First-principles data

When the reaction Ir(acac)(CO)2* → Ir(CH3C(O)CC(CH3)O)(CO)2* + H* on Ir(111) precovered with 2.5 acac per nm² (1.61 nm² cell, acac: acetylacetonate) is calculated with optB88-vdW//rev-vdW-DF2 (remark: the same calculation in rev-vdW-DF2 missed its lab check on clean surfaces' barriers), the intrinsic activation energy of the surface step, from the adsorbed reactant is 1.09 eV, the apparent activation energy relative to the gas-phase reactant is -0.59 eV and the ΔΔE_TS (covered − clean, each vs. gas phase) is 1.18 eV.

We ran rev-vdW-DF2 on bond cleavage in Ta(NH2)F5* yielding Ta(NH)F5* + H* on ε-TaN(10-11) terminated by N atoms (remark: this method missed its lab check; a bond is so stretched that an adsorbate may be little more than its pieces; the barrier may be far too high, as the path may not begin at the reactant's lowest pose; further bonds break past the saddle) and found that its intrinsic activation energy of the surface step, from the adsorbed reactant is 1.71 eV.

When the reaction ring-C6* → chain-C6* on Si-terminated MnP-type RhSi(011) (axes b < a < c) (chain-C6: a chain of bare carbon atoms, ring-C6: a ring of bare carbon atoms) is calculated with r2SCAN+rVV10//rev-vdW-DF2 (remark: the same calculation in rev-vdW-DF2 missed its lab check), the intrinsic activation energy of the surface step, from the adsorbed reactant is 0.61 eV.

When SiH2I2* -> SiH2I* + I* on IrSi(011) with Si termination, in the b < a < c setting is calculated with optB88-vdW//rev-vdW-DF2 (remark: the same calculation in rev-vdW-DF2 missed its lab check; it probably has a faster way to split; the saddle is mainly another motion than the bond's breaking; further bonds break past the saddle), the intrinsic activation energy of the surface step, from the adsorbed reactant is 0.23 eV and the apparent activation energy relative to the gas-phase reactant is -0.57 eV.

We ran RPBE//rev-vdW-DF2 on cleavage of fluorine from surface-bound SiF3, with SiF2 and F both staying adsorbed, on TaSi2(10-12) terminated by silicon (remark: the top lies below the separated reactants or products) and found that its intrinsic activation energy of the surface step, from the adsorbed reactant is 0.26 eV.

We ran optB88-vdW//rev-vdW-DF2 on the reaction Ru(hfac)(CO)* → Ru(hfac)* + CO* on Ru(0001) (hfac: hexafluoroacetylacetonate) (remark: the same calculation in rev-vdW-DF2 missed its lab check) and found that its intrinsic activation energy of the surface step, from the adsorbed reactant is 0.34 eV.

When the reaction Ru(dmbd)* → Ru* + dmbd* on Al-terminated RuAl(100) (dmbd: 2,3-dimethylbutadiene) is calculated with rev-vdW-DF2 (remark: this method missed its lab check; DFT didn't follow the whole path), the intrinsic activation energy of the surface step, from the adsorbed reactant is 1.36 eV.

We ran RPBE//rev-vdW-DF2 on Ti(HF)NF3* dissociation into TiNF3* and HF* on the N/Ti-terminated TiN(100) surface (remark: freeing the products takes more than this barrier; a reactant or product has no intact minimum) and found that its intrinsic activation energy of the surface step, from the adsorbed reactant is 0.22 eV.

We ran optB88-vdW//rev-vdW-DF2 on BH2N(CH3)2(ads) → BHN(CH3)2(ads) + H(ads) on the Mo(321) surface (remark: the same calculation in rev-vdW-DF2 missed its lab check) and found that its intrinsic activation energy of the surface step, from the adsorbed reactant is 0.31 eV and its apparent activation energy relative to the gas-phase reactant is -1.93 eV.

When HCO* -> CH* + O* on γ-TiAl(110) with Al termination is calculated with optB88-vdW//rev-vdW-DF2 (remark: the same calculation in rev-vdW-DF2 missed its lab check), the intrinsic activation energy of the surface step, from the adsorbed reactant is 0.23 eV.

We ran optB88-vdW//rev-vdW-DF2 on the reaction N(CH3)3* → CH3N(CH2)CH3* + H* on Rh(111) (remark: the same calculation in rev-vdW-DF2 missed its lab check) and found that its intrinsic activation energy of the surface step, from the adsorbed reactant is 0.81 eV and its apparent activation energy relative to the gas-phase reactant is -0.59 eV.

When OH* → H* + O* on Al-terminated Al3Ta(110) is calculated with RPBE//rev-vdW-DF2, the intrinsic activation energy of the surface step, from the adsorbed reactant is 1.02 eV.

When CCCCC* dissociation into CCC* and C2* on the Al/Ni-terminated NiAl(110) surface is calculated with RPBE//rev-vdW-DF2, the intrinsic activation energy of the surface step, from the adsorbed reactant is 1.44 eV.

When SiCl2I_ads → SiCl2_ads + I_ads on silicon-terminated tetragonal WSi2(112) is calculated with optB88-vdW//rev-vdW-DF2 (remark: the same calculation in rev-vdW-DF2 missed its lab check; the saddle has no imaginary mode on a rigid slab; the surface itself rearranges), the intrinsic activation energy of the surface step, from the adsorbed reactant is 0.23 eV.

When the reaction Al(CH3CH(CH2)CH3)(N(CH3)2)* → Al(CH3CH(CH2)CH3)* + N(CH3)2* on Al/Sc-terminated Al3Sc(111) is calculated with r2SCAN+rVV10//rev-vdW-DF2 (remark: the same calculation in rev-vdW-DF2 missed its lab check), the intrinsic activation energy of the surface step, from the adsorbed reactant is 0.75 eV.

We ran optB88-vdW//rev-vdW-DF2 on the reaction AlH(CH3)* → Al(CH3)* + H* on Al-terminated Al3Ti(110) (remark: the same calculation in rev-vdW-DF2 missed its lab check) and found that its intrinsic activation energy of the surface step, from the adsorbed reactant is 0.35 eV.

We ran optB88-vdW//rev-vdW-DF2 on the reaction Mo((CH3)3CN)2(N(CH3)2)2(NH2)* → Mo((CH3)3CN)2(N(CH3)2)(NH2)* + N(CH3)2* on Mo/N-terminated β-Mo2N(001) (remark: the same calculation in rev-vdW-DF2 missed its lab check) and found that its intrinsic activation energy of the surface step, from the adsorbed reactant is 0.17 eV.

When the surface reaction Cu(P(CH3)3)(ads) → Cu(ads) + P(CH3)3(ads) on θ-CuAl2(001), Al-terminated is calculated with optB88-vdW//rev-vdW-DF2 (remark: the same calculation in rev-vdW-DF2 missed its lab check), the intrinsic activation energy of the surface step, from the adsorbed reactant is 0.74 eV.

We ran RPBE//rev-vdW-DF2 on the reaction W(OH)* → W* + OH* on W(110) and found that its intrinsic activation energy of the surface step, from the adsorbed reactant is 1.07 eV.

We ran optB88-vdW//rev-vdW-DF2 on SiHCl* → SiCl* + H* on Si-terminated HfSi(210) (b < c < a) (remark: the same calculation in rev-vdW-DF2 missed its lab check) and found that its intrinsic activation energy of the surface step, from the adsorbed reactant is 0.48 eV.

We ran rev-vdW-DF2 on MoF4_ads → MoF3_ads + F_ads on silicon-terminated tetragonal MoSi2(112) (remark: this method missed its lab check; the saddle is mainly another motion than the bond's breaking) and found that its intrinsic activation energy of the surface step, from the adsorbed reactant is 0.09 eV.

We ran rev-vdW-DF2 on the reaction CH3OH* → CH3O* + H* on Ni-terminated δ-Ni2Si(100) (axes b < a < c) (remark: this method missed its lab check) and found that its intrinsic activation energy of the surface step, from the adsorbed reactant is 0.91 eV and its apparent activation energy relative to the gas-phase reactant is 0.08 eV.

We ran optB88-vdW//rev-vdW-DF2 on the dissociation step CH2CH(a) → CH2(a) + CH(a) on the Si-terminated C49-TiSi2(021) slab (bulk cell with a < c < b) (remark: the same calculation in rev-vdW-DF2 missed its lab check; the barrier may be too low, as DFT didn't follow the whole path) and found that its intrinsic activation energy of the surface step, from the adsorbed reactant is 0.90 eV.

When cleavage of bromine from surface-bound SiBr2Cl, with SiBrCl and Br both staying adsorbed, on NbSi2(10-12) terminated by silicon is calculated with r2SCAN+rVV10//rev-vdW-DF2 (remark: the same calculation in rev-vdW-DF2 missed its lab check), the intrinsic activation energy of the surface step, from the adsorbed reactant is 0.17 eV.

When CH3O(ads) → CH3(ads) + O(ads) on the Ni(111) surface is calculated with RPBE//rev-vdW-DF2, the intrinsic activation energy of the surface step, from the adsorbed reactant is 1.37 eV.

When the reaction HCO* → CH* + O* on Co/Si-terminated CoSi(100) is calculated with optB88-vdW//rev-vdW-DF2 (remark: the same calculation in rev-vdW-DF2 missed its lab check), the intrinsic activation energy of the surface step, from the adsorbed reactant is 0.85 eV.

When the reaction CO* → C* + O* on Si-terminated PtSi(011) (axes b < a < c) is calculated with RPBE//rev-vdW-DF2 (remark: the surface itself rearranges; a much lower path may exist), the intrinsic activation energy of the surface step, from the adsorbed reactant is 2.52 eV and the apparent activation energy relative to the gas-phase reactant is 2.17 eV.

We ran optB88-vdW//rev-vdW-DF2 on the bond-breaking step that turns adsorbed CH2OH into adsorbed CHOH plus hydrogen adatom on Co/Si-terminated CoSi2(110) (remark: the same calculation in rev-vdW-DF2 missed its lab check) and found that its intrinsic activation energy of the surface step, from the adsorbed reactant is 0.85 eV.

When Ni(CH2CHCH2)(CH2CHCH)* dissociation into Ni(CH2CHCH2)* and CH2CHCH* on the Ni/Si-terminated NiSi(111) surface is calculated with rev-vdW-DF2 (remark: this method missed its lab check), the intrinsic activation energy of the surface step, from the adsorbed reactant is 0.04 eV.

We ran optB88-vdW//rev-vdW-DF2 on the bond-breaking step that turns adsorbed CH3CC into adsorbed CH2CC plus hydrogen adatom on Al/Co-terminated CoAl(110) (remark: the same calculation in rev-vdW-DF2 missed its lab check) and found that its intrinsic activation energy of the surface step, from the adsorbed reactant is 1.05 eV.